Compound; Symmetry; Case; Theory; Remark; Result
amorphous Al2O3 surface bearing 7.2 OH groups per nm²; -; "reaction O-H* + MoO2Cl2 → O-MoO2Cl* + HCl at a full inhibitor layer of benzotriazole (bound by benzotriazole + OH* → C6H4N3* + H2O; 3.6 per nm²), less one molecule per cell,, surface cell area 1.11 nm²"; r²SCAN+rVV10; "not checked against measurements; one patch of a glass that a learned potential made; the slab has a lower form"; "ETS relative to the separated reactants -0.39 eV; energy barrier with respect to the adsorbed state 0.93 eV; energy change of reaction from isolated reactants to adsorbed products -0.59 eV; ΔE, separated reactants → separated products -0.32 eV"
InGaZnO4 in the amorphous phase; -; "O atom (bonded to 1 In, 1 Ga and 1 Zn; to 1 In, 1 Ga and 2 Zn without the defect; 3.29 Å from the defect) at interstitial H (charge +1; as a hydroxyl; nearest metals Ga at 2.4 Å, Zn at 2.4 Å, Zn at 2.5 Å, Zn at 2.8 Å and Ga at 2.9 Å)"; r²SCAN; "such values missed their lab check; a learned potential made the glass"; "C_Q(¹⁷O) 5.43 MHz; EFG asymmetry parameter η 0.36"
RuCp2 adsorbed on fluorinated monoclinic HfO2(001), with 7.6 bridging F per nm²; -; adsorbed as the whole molecule, 0.95 per square nanometre; RPBE-D3//r²SCAN+rVV10; "not checked against measurements; one of several forms of this termination; the surface is metastable, as it has a lower form"; adsorption energy E_ads (negative = exothermic) -0.58 eV
the gas-phase dissociative electron attachment e⁻ + Mo(NtBu)2(NMe2) → Mo(NtBu)2 + NMe2⁻; -; -; PBE0-D3(BJ)//ωB97X-D3(BJ); "not checked against measurements; a ground state's spin is unsure"; thermochemical reaction threshold ΔE(0 K) 3.14 eV
CH3NCH2* + O* → CH3NCH* + OH* on Mo(321); -; -; rev-vdW-DF2; this method missed its lab check; ETS − EIS, with the reactants adsorbed separately as the initial state 1.33 eV
α-cristobalite SiO2(101) with 4.9 Q3 silanols (single Si-OH) per nm²; -; reaction O-H* + SiMe2(NMe2)2 → O-SiMe(NMe2)2* + CH4 (first ligand exchange), 1.63 nm² supercell; ωB97M-V//r²SCAN+rVV10; r2SCAN+rVV10 missed its lab check on barriers; "activation energy with respect to the adsorbed reactant 2.04 eV; ETS relative to separated reactants 1.09 eV; backward barrier from the adsorbed products 3.26 eV; effective energy barrier including the desorption step (largest climb from any state to any later state) 2.04 eV"
YAu2Si2; I4/mmm; -; PBEsol + Boltzmann transport; the same calculation in r2SCAN missed its lab check; "a-axis phonon-limited resistivity at 295 K 17.3 micro-ohm cm; ρph along the c axis at 295 K 15.5 micro-ohm cm; orientationally averaged phonon-limited resistivity at 295 K 16.7 micro-ohm cm"
cubic zinc-blende AlN with 8.33% of the cations substituted by In; -; no applied stress, one SQS realization with cell contents Al44In4N48; HSE06 on r²SCAN+rVV10 geometries; not checked against measurements; ΔE vs. wurtzite (B4) 44.4 meV per formula unit